Simulation summary

amorphous SiO₂ bearing 4.1 OH groups per square nanometer, Si atom (in C5H13O2Si; bonded to 2 O and C, and to O of the surface) of the adsorbed product of the step O-H* + Si(nPr)(OMe)3 → O-Si(nPr)(OMe)2* + MeOH, surface coverage 0.69 nm⁻²; r²SCAN ΔSCF on r²SCAN+rVV10 geometries (remark: its lab check passed, but had no case like this; one small patch, and a learned potential made the glass; the surface is metastable, as it has a lower form; the product may have lower forms); core-level Si 2p3/2 binding energy (from the vacuum level of the adsorbate-free surface, calibrated to one measured line): 108.10 eV; core-level Si 2p3/2 binding-energy shift (relative to the substrate's own line): -0.76 eV; initial-state part of the Si 2p3/2 shift (relative to the substrate's own line): -0.76 eV; final-state (screening) part of the Si 2p3/2 shift (relative to the substrate's own line): 0.00 eV
P21/c Hf₀.₅Zr₀.₅O₂ with 6.25% of the cations replaced by Al, charge-balanced by O vacancies at 1.56% site concentration, ε_xx = ε_yy = 0% referred to the polar phase's (001) plane, this phase's own lowest-energy orientation, one SQS realization, Hf₁₅Zr₁₅Al₂O₆₃; r²SCAN+rVV10; mean Born effective charge of Al: 3.34 e; mean Born effective charge of Hf: 5.11 e; mean Born effective charge of Zr: 5.20 e; mean Born effective charge of O: -2.56 e
hydroxylated (-111) face of monoclinic-phase HfO₂ bearing 2.3 terminal and 2.3 bridging OH groups per square nanometer, surface O atom (bonded to 3 Hf, and to Hf of the adsorbate; 1.3 Å below the adsorbate-free surface's top heavy atom) beside the adsorbed product of the step O-Hf(NEtMe)3* → O-Hf(NEtMe)(NMeCHMe)* + HNEtMe (earlier: Hf(NEtMe)4 binds at O-H and loses NEtMe as HNEtMe), surface coverage 0.76 nm⁻²; r²SCAN+rVV10 (remark: the product may have lower forms); shortest bond length O-Hf: 2.22 Å; longest bond length O-Hf: 2.30 Å; bond length O-Hf (to the adsorbate): 2.06 Å
gas-phase dissociative electron attachment e⁻ + Mo(NtBu)2Br → Mo(NtBu)Br⁻ + NtBu; ωB97M-V//ωB97X-D3(BJ) (remark: not checked against measurements; far from the other functionals); thermochemical threshold energy at 0 K: 2.89 eV